Simulation summary

* InAl7PAs7 [Cm], neutral P-on-As antisite (site 4 of 5), 32-atom cell, from the pure elements: WC (remark: doubtful: it includes the strain energy of another functional's geometry) defect formation energy -0.22 eV
* ordered Mg₀.₂₅Cd₀.₂₅Hg₀.₅Se [P3m1], neutral oxygen interstitial, vs. pure elements, 32 atoms/cell: LAK (remark: doubtful: it includes the strain energy of another functional's geometry) defect formation energy -0.87 eV
* Ir2Ga [P2/m], neutral Ga vacancy, 24-atom cell, Ga-rich: rev-vdW-DF2 (remark: doubtful: it includes the strain energy of another functional's geometry) defect formation energy 2.24 eV
* SnSi6 [C2/m], neutral H interstitial, 42-atom cell, Si-rich: PET-OMat-S (machine-learned potential) defect formation energy 1.28 eV